| Crystal | Symmetry | System | Method | Remark | Result |
|---|---|---|---|---|---|
| Ga5AlAs6 | P31m | - | hybrid DFT (HSE06) | - | theoretical largest eigenvalue gap in the neighborhood of the Fermi level 1.463 eV; theoretical occupied-unoccupied gap 1.463 eV |
| SrMgGaGe₂ | I4̄m2 | - | DFT (PBEsol) | - | lowest ω_opt(Γ) (< 0 if imaginary) 85.00 cm-1 |
| HfPtPdCu | I-4m2 | neutral Cu-on-Pt antisite, 32-atom cell | r2SCAN+SOC | - | density of states within about 0.4 eV of the Fermi energy 0.346 states/eV per atom |
| LaCoGe₂ | Cmcm | (001) facet, 6.3 Å film | DFT-LDA | - | E_vac − E_F 3.95 eV |
| Zr2Pd2Ag2InAl | P-4m2 | Pb substituting for In, 1 in 4 | DFT (PBEsol) | - | density of states within about 0.4 eV of the Fermi energy 0.383 states/eV per atom |
| In₆GaBi₂ | C2/m | (100) facet, 9.2 Å film | DFT (r2SCAN) | - | theoretical bandgap 0.00 eV |
| V₅S₄ | I4/m | - | RPA@r2SCAN | - | ΔE_f -1.06 eV/atom |
| Ba2MoO4 | I4/mmm | (001) surface, 6.7 Å film | DFT (PBEsol) | - | γ_surf 0.49 J/m² |
| La₂FeZnC | P4/mmm | Ga atom occupying a Zn lattice site, 25% Ga | PBEsol+DMFT | - | largest paramagnetic-state d-shell local moment at long times 0.803 Bohr magnetons; max. instantaneous d moment 1.980 Bohr magnetons |
| LaCu₂P₂ | I4/mmm | (100) facet, 3.9 Å film | DFT (r2SCAN) | doubtful | E_vac − E_F 3.71 eV |
| NbRuGe | P-6m2 | (11-20) surface, 4.2 Å film | hybrid DFT (HSE06) | - | E_vac − E_F 4.61 eV |
| CaGd2O4 | Fd-3m | neutral O vacancy, 28-atom cell | DFT (PBEsol) | - | net magnetic moment of the simulation cell (spin only) 56 Bohr magnetons; highest spin magnetic moment among all atomic sites 6.851 Bohr magnetons |
| In7AlP4As4 | Cmm2 | neutral P-on-As antisite (next to 4 In), 32-atom cell | M08-HX | - | theoretical largest eigenvalue gap in the neighborhood of the Fermi level 3.300 eV; theoretical occupied-unoccupied gap 3.300 eV |
| Mg8LaAg4 | I4/mmm | neutral La vacancy, 52-atom cell, from the pure elements | DFT (r2SCAN) | - | defect formation energy 2.41 eV |
| CdI2-type hafnium ditelluride | - | Rh atom occupying a Hf lattice site, 1 in 9 | r2SCAN+D3(BJ) | - | density of states within about 0.4 eV of the Fermi energy 0.198 states/eV per atom |
| Sr₂AlNbO₆ (strontium aluminum niobate) | Fm3̄m | Ru atom occupying an Al lattice site, 1 in 4 | DFT (r2SCAN) | - | unit-cell parameter a 7.834 Å; doped-site bond distance d_avg, averaged over the 6 nearest neighbours 1.977 Å; relative change in mean atomic volume 1.809 % |